Calculated properties

the bimolecular gas-phase addition step SiH2Cl2 + RuOF4 → Ru(SiH2ClO)ClF4 was studied in ωB97X-D3(BJ) (remark: spin-contaminated; a species has a lower, rearranged form), where its q(Ru) (Hirshfeld, product) equals 0.88 e and its q(Si) (Hirshfeld, product) equals 0.43 e.
Re on Ti's site in tetragonal SrTiO3 (I4/mcm) (net spin 1 μB at charge +2 and 2 μB at charge +1) was studied in HISS + one-dimensional multiphonon theory with HSE06 coupling (remark: depends on the cell's size; may include a distortion of the host itself; from an extrapolated curve; such values missed their lab check badly, and real capture can be far faster), where its σ_n(T = 300 K) for direct multiphonon capture of an electron at a defect of charge +2 equals 5.2e-15 cm² and its hole-capture cross section of the +1 charge state at room temperature, direct multiphonon process equals 5.7e-21 cm².
gaseous FeCpCl(CO) (name: carbonylchloro(cyclopentadienyl)iron) was studied in binary-encounter-Bethe (BEB) theory on Hartree-Fock orbitals with an ωB97M-V threshold (remark: not checked against measurements; a ground state's spin is unsure), where its total electron-impact ionization cross section Q_ion(8 eV) equals 0.00251 Å² and its total electron-impact ionization cross section Q_ion(10 eV) equals 0.212 Å².
An unsupported (101) film with a thickness of 1.12 nm, made of tetragonal CuAl2 (I4/mcm) (18 atomic layers thick, terminated on each side by Al 0.34 Å above the next Cu plane before relaxation, ordered top-side F adsorption at 4.3×10¹⁴ atoms/cm²) was studied in PBEsol on rescaled r2SCAN geometries (remark: this method missed its lab check on elements' work functions), where its WF (avg. of top and bottom faces) equals 5.01 eV.
Within rev-vdW-DF2, Rh(100) with adsorbed N2H4 is found to have an adsorption zero-point energy difference, adsorbed minus free state of 0.08 eV, a total net Bader charge summed over the adsorbate atoms of 0.24 e, an adsorption-induced work function change at a coverage of one adsorbate per 1.16 nm² of -1.25 eV and a top harmonic vibrational frequency of the adsorbed species of 3354 cm-1.
Within PBEsol ΔSCF on r2SCAN+rVV10 geometries, a surface O atom (bonded to 2 Hf, and to O of the adsorbate; level with the adsorbate-free surface's top heavy atom) beside adsorbed atomic O on fluorinated (001)-oriented m-HfO2 slab with 7.6 bridge-bonded F atoms per nm² (adsorbed at an areal density of 0.95/nm²) (remark: its lab check passed, but had no case like this; one of several forms of this termination; the surface is metastable, as it has a lower form; less sure, as electrons probably drifted into a level that the hole pulls down) is found to have a binding energy E_b of the oxygen 1s level with respect to the vacuum level of the surface without adsorbates (calibrated to one measured line) of 538.37 eV and an O 1s binding energy shift relative to the substrate peak of 1.86 eV.
Within DFT (LDA), wurtzite Zn0.67Mg0.33O with Sc on 12.5% of the cation sites and compensating vacancies on 6.25% of the cation sites (stress-free, one quasi-random Zn23Mg16Sc6O48 cell, single domain) (remark: the same calculation in r2SCAN+rVV10 missed its lab check; uncertain, as one strain is very soft) is found to have a d31 of -111.3 pm/V and a d15 of -7.2 pm/V.
Chlorine hopping between interstitial positions in cubic Au (Fm-3m) (at the highest-energy saddle point for 3D diffusion, Cl coordinated by 7 Au) was studied in DFT-r2SCAN, where its lower vibrational energy ħω of Cl perpendicular to the migration path (host atoms fixed) equals 31 meV and its upper local-mode energy ħω_⊥ of chlorine transverse to the path (frozen host) equals 31 meV.
A Ga atom (bonded to 4 O; 3.74 Å from the defect) at an O vacancy with one H 2.8 Å away (charge -1; as H on metal; the missing O was bonded to 2 Ga and 1 Zn; the metals nearest to the vacant site are Ga at 1.5 Å, Ga at 1.5 Å, Zn at 2.6 Å, Ga at 3.5 Å and Zn at 3.5 Å) in amorphous ternary oxide containing gallium and zinc in a mole ratio of 2 to 1 was studied in HSE06 on r2SCAN geometries (remark: such values missed their lab check; a learned potential made the glass; metals trap two of the electrons), where its nuclear quadrupole coupling constant C_Q of ⁷¹Ga equals 13.2 MHz.
An O vacancy (charge -2; 1.8 Å into the amorphous Al2O3 from the interface at the C face (000-1) of 4H-SiC; nearest its centre are Al at 1.2 Å, Al at 1.8 Å and Al at 2.0 Å) in a stack of Al2O3 on a 4H-SiC(0001) substrate was studied in PBEsol on HSE06 geometries (remark: atoms' shifts narrowly missed their lab check; one small model of the interface), where its initial-state O 1s binding energy shift due to the defect, for a single atom 2.7 Å from the defect centre equals -0.71 eV, its initial-state C 1s binding energy shift due to the defect, for a single atom 2.9 Å from the defect centre equals -0.88 eV, its initial-state Al 2p binding energy shift due to the defect, for a single atom 2.9 Å from the defect centre equals -0.62 eV, its initial-state O 1s binding energy shift due to the defect, for a single atom 3.0 Å from the defect centre equals -1.13 eV, its initial-state Al 2p binding energy shift due to the defect, for a single atom 3.0 Å from the defect centre equals -0.78 eV and its initial-state O 1s binding energy shift due to the defect, for a single atom 3.2 Å from the defect centre equals -1.20 eV.
Within HSEsol, Cl on O's site next to Zn on Ga's site in beta-Ga2O3 (C2/m) (in its lowest form at each charge) (remark: not checked against measurements) is found to have a V_rel (q = +1, E_F = VBM) of 12.7 Å³ and a relaxation volume for q = +1, E_F at the CBM of 19.8 Å³.
a single Rh-for-Si substitution in the top atomic plane of the Si/Ti-terminated C54-TiSi2(131) slab (lattice parameters a < b < c) was studied in RPBE on rescaled rev-vdW-DF2 geometries (remark: the same calculation in rev-vdW-DF2 missed its lab check on pure metals), where its substitution energy of Rh for Si relative to bulk Rh and bulk Si equals 0.29 eV and its energy of the impurity at this site relative to the same kind of site 4.6 Å deep (negative means more stable here) equals -0.61 eV.
SiHMe3 adsorbed on hydroxylated bixbyite Y2O3(111), with 3.1 bridging OH per nm² (coverage 0.52 per nm², intact) was studied in r2SCAN+rVV10 (remark: at best metastable, as a reacted form is lower in r2SCAN+rVV10), where its q_ads (Bader, net) equals -0.04 e and its adsorbate-induced shift of the vacuum level equals -0.18 eV.
Within LAK on r2SCAN geometries, an In atom (bonded to 6 O at 2.09 to 2.27 Å) in amorphous multicomponent oxide with In, Ga and Zn cations in a mole ratio of 4:1:1 (melt-quench model no. 6, without defects) (remark: such values missed their lab check, which had only other elements; a learned potential made the glass) is found to have a C_Q(¹¹⁵In) of 151 MHz.
The reaction Si2H6(g) → SiH3* + SiH3* (dissociative adsorption; SiH3 goes to the Ga atom and SiH3 to the As atom) at a threefold atom at the trench's edge and the dimer atom that it bears (bare Ga and bare As) on clean GaAs(001)-β2(2×4) (2.55 nm² slab cell) was studied in RPBE//r2SCAN+rVV10 (remark: not checked against measurements), where its adsorption energy prior to reaction, negative for binding equals 0.26 eV and its reaction energy ΔE, separated reactants → product equals -0.29 eV.
Within TASK on r2SCAN geometries, GaN (P63mc) with B on 1.39% of the Ga sites (6.1×10²⁰ cm⁻³) (periodic array of neutral dopants, at the undoped r2SCAN lattice, no spin-orbit coupling) (remark: not checked against measurements) is found to have a VBM shift upon doping, with host-core alignment of 0.009 eV, a Bloch spectral weight of the VB edge of 98 %, a B contribution to the valence band maximum of 0.1 %, a CBM shift upon doping, with host-core alignment of -0.018 eV, a CBM spectral weight of 99 % and a CBM weight on B of 0.4 %.